First-principles data

| formula | space group | system | experiment | functional | calculated band gap [eV] |
|---|---|---|---|---|---|
| tetragonal BaMgPtGe2 | No. 119 | (100) face, d_slab = 6.6 Å | - | hybrid DFT (HSE06) | 0.00 |
| orthorhombic MoIr2 | No. 62 | - | - | hybrid DFT (HSE06) | 0.00 |
| tetragonal HfFeNiSi2 | No. 119 | - | - | HISS | 0.00 |
| monoclinic SnGe2ZnO4 | No. 6 | - | - | DD-RSH-CAM | 2.08 |
| trigonal RhPt2Ga2 | No. 164 | (11-20) face, d_slab = 8.2 Å | - | HSE12 | 0.00 |
| monoclinic CaAuBiSe3 | No. 11 | (001) face, d_slab = 9.5 Å | - | hybrid DFT (HSE06) | 1.22 |
| hexagonal CoAl6Ge2 | No. 189 | (10-10) face, d_slab = 23.0 Å | - | r²SCAN+rVV10 | 0.00 |
| cubic barium hexafluorosilicate | No. 225 | (001) face, d_slab = 12.8 Å | - | HISS+SOC | 9.45 |
| tetragonal ordered Mg0.5Zn0.5Te | No. 122 | (110) face, d_slab = 15.5 Å | - | hybrid DFT (HSE06) | 2.89 |
| hexagonal V4AuCuC2 | No. 187 | (11-20) face, d_slab = 7.2 Å | - | GAM | 0.00 |
| Gd2S3-type yttrium oxide | - | (001) face, d_slab = 19.2 Å | bulk Y2O3 (cubic, Ia-3): band gap = 5.6 eV | WC | 2.88 |
| monoclinic yttrium zirconate | No. 12 | - | - | hybrid DFT (HSE06) | 6.02 |